DFT results

Q: What does DFT (r2SCAN) give for In-site Fe (Fe_In) (next to 2 In and 10 Sr) in Sr7In3O2 (#10) (1 out of 6)?
A: The substitutional energy is 2.95 eV.

Q: What does SevenNet-l3i5 (machine-learned potential) give for Ir-site Pd (Pd_Ir) (6-fold site) in Ir3Ni5Si8 (#8) (1 out of 6)?
A: The substitutional energy is 0.40 eV.

Q: What does HSE06+D3(BJ) give for Te-site Sb (Sb_Te) in TeSe2 (#5) (1 out of 8)?
A: The substitutional energy is -0.15 eV.

Q: What does DFT (r2SCAN) give for I-site Te (Te_I) in Cd2P3I (#15) (1 out of 6)?
A: The substitutional energy is 1.44 eV.

Q: What does DFT (r2SCAN) give for Ga-site Ge (Ge_Ga) (site 2 of 2) in BaGa4O7 (#31) (1 out of 16)?
A: The substitutional energy is 2.46 eV.

Q: What does hybrid DFT (HSE06) give for N-site C (C_N) in Ca3N (#193) (1 out of 6) (remark: doubtful: it includes the strain energy of another functional's geometry)?
A: The substitutional energy is 3.14 eV.

Q: What does DFT (PBEsol) give for Mg-site Li (Li_Mg) (site 2 of 3) in Mg5Sb (#65) (1 out of 30)?
A: The substitutional energy is -0.34 eV.

Task: estimate the DFT-LDA result for N-site C (C_N) (next to 3 In, 1 Sc and 2 Y) in YScInN3 (#10) (1 out of 12) (remark: doubtful: it includes the strain energy of another functional's geometry).
Answer: substitutional energy 4.19 eV